[G0W0@r²SCAN] HfSc₄N₅ (R3̄m, rhombohedral), start: r²SCAN: hot-electron lifetime at 2 eV (G0W0) = 5.9 fs, G₀W₀ IMFP for 2 eV electrons = 4.5 nm, G₀W₀ IMFP for 5 eV electrons = 0.8 nm
[G0W0@r²SCAN] MgV4W5 (P4/mmm): hot-electron lifetime at 2 eV (G0W0) = 8.5 fs, G₀W₀ IMFP for 2 eV electrons = 2.5 nm, G₀W₀ IMFP for 5 eV electrons = 0.6 nm, quasihole lifetime at 2 eV from one-shot GW = 4.1 fs, hole λ_inel (2 eV, G₀W₀) = 0.94 nm
[G0W0@r²SCAN] InHg₃Li₆ (P2₁/m, monoclinic): hot-electron lifetime at 2 eV (G0W0) = 5.8 fs, G₀W₀ IMFP for 2 eV electrons = 5.2 nm, G₀W₀ IMFP for 5 eV electrons = 1.05 nm, quasihole lifetime at 2 eV from one-shot GW = 3.7 fs, hole λ_inel (2 eV, G₀W₀) = 1.8 nm
[G0W0@r²SCAN] Ir₂Si (Pnma, orthorhombic): hot-electron lifetime at 2 eV (G0W0) = 6.4 fs, G₀W₀ IMFP for 2 eV electrons = 3.1 nm, G₀W₀ IMFP for 5 eV electrons = 1.8 nm, quasihole lifetime at 2 eV from one-shot GW = 6.2 fs, hole λ_inel (2 eV, G₀W₀) = 1.4 nm
[G0W0@r²SCAN] Zn₂Pd₂Sr (I4/mmm, tetragonal): hot-electron lifetime at 2 eV (G0W0) = 6.5 fs, G₀W₀ IMFP for 2 eV electrons = 5.0 nm, G₀W₀ IMFP for 5 eV electrons = 1.2 nm, quasihole lifetime at 2 eV from one-shot GW = 11.7 fs, hole λ_inel (2 eV, G₀W₀) = 2.1 nm
[G0W0@r²SCAN] Rh₂MgY₆ (Immm, orthorhombic): hot-electron lifetime at 2 eV (G0W0) = 3.8 fs, G₀W₀ IMFP for 2 eV electrons = 0.5 nm, G₀W₀ IMFP for 5 eV electrons = 0.2 nm, quasihole lifetime at 2 eV from one-shot GW = 4.5 fs, hole λ_inel (2 eV, G₀W₀) = 0.6 nm
[G0W0@r²SCAN] WTaB₂ (Amm2, orthorhombic): hot-electron lifetime at 2 eV (G0W0) = 10.8 fs, G₀W₀ IMFP for 2 eV electrons = 6.3 nm, G₀W₀ IMFP for 5 eV electrons = 1.8 nm, quasihole lifetime at 2 eV from one-shot GW = 13.0 fs, hole λ_inel (2 eV, G₀W₀) = 7.4 nm
[G0W0@r²SCAN] Lu₂LiTe₃ (C2/m, monoclinic), start: r²SCAN: hot-electron lifetime at 2 eV (G0W0) = 3.2 fs, G₀W₀ IMFP for 2 eV electrons = 0.8 nm, G₀W₀ IMFP for 5 eV electrons = 0.61 nm
[G0W0@r²SCAN] InBa (Cmcm, orthorhombic): hot-electron lifetime at 2 eV (G0W0) = 6.71 fs, G₀W₀ IMFP for 2 eV electrons = 2.2 nm, G₀W₀ IMFP for 5 eV electrons = 0.6 nm, quasihole lifetime at 2 eV from one-shot GW = 3.3 fs, hole λ_inel (2 eV, G₀W₀) = 1.3 nm
[G0W0@r²SCAN] Al₂GaTi (I4/mmm, tetragonal): hot-electron lifetime at 2 eV (G0W0) = 8.0 fs, G₀W₀ IMFP for 2 eV electrons = 2.3 nm, G₀W₀ IMFP for 5 eV electrons = 1.3 nm, quasihole lifetime at 2 eV from one-shot GW = 5.5 fs, hole λ_inel (2 eV, G₀W₀) = 4.6 nm
[G0W0@r²SCAN] NiAs-type rhodium monotelluride: hot-electron lifetime at 2 eV (G0W0) = 4.3 fs, G₀W₀ IMFP for 2 eV electrons = 2.6 nm, G₀W₀ IMFP for 5 eV electrons = 2.3 nm, quasihole lifetime at 2 eV from one-shot GW = 4.6 fs, hole λ_inel (2 eV, G₀W₀) = 0.97 nm
[G0W0@r²SCAN] Sc₃Se (Cmcm, orthorhombic): hot-electron lifetime at 2 eV (G0W0) = 3.27 fs, G₀W₀ IMFP for 2 eV electrons = 0.6 nm, G₀W₀ IMFP for 5 eV electrons = 0.2 nm, quasihole lifetime at 2 eV from one-shot GW = 1.7 fs, hole λ_inel (2 eV, G₀W₀) = 0.4 nm
[G0W0@r²SCAN] Zn₂Ag₄Y (I4/mmm, tetragonal), start: r²SCAN: hot-electron lifetime at 2 eV (G0W0) = 5.9 fs, G₀W₀ IMFP for 2 eV electrons = 2.4 nm, quasihole lifetime at 2 eV from one-shot GW = 6.3 fs, hole λ_inel (2 eV, G₀W₀) = 5.9 nm, G₀W₀ IMFP for 5 eV electrons = 1.2 nm
[G0W0@r²SCAN] Ni₄NaAs₃ (P4/mmm, tetragonal): hot-electron lifetime at 2 eV (G0W0) = 4.4 fs, G₀W₀ IMFP for 2 eV electrons = 2.6 nm, G₀W₀ IMFP for 5 eV electrons = 1.8 nm, quasihole lifetime at 2 eV from one-shot GW = 3.3 fs, hole λ_inel (2 eV, G₀W₀) = 0.4 nm
[G0W0@r²SCAN] AgBa (Pnma, orthorhombic): hot-electron lifetime at 2 eV (G0W0) = 2.29 fs, G₀W₀ IMFP for 2 eV electrons = 1.0 nm, G₀W₀ IMFP for 5 eV electrons = 0.3 nm, quasihole lifetime at 2 eV from one-shot GW = 3.0 fs, hole λ_inel (2 eV, G₀W₀) = 1.0 nm
[G0W0@r²SCAN] TiReSi (P-62m): hot-electron lifetime at 2 eV (G0W0) = 11.3 fs, G₀W₀ IMFP for 2 eV electrons = 2.0 nm, G₀W₀ IMFP for 5 eV electrons = 0.6 nm, quasihole lifetime at 2 eV from one-shot GW = 8.7 fs, hole λ_inel (2 eV, G₀W₀) = 1.8 nm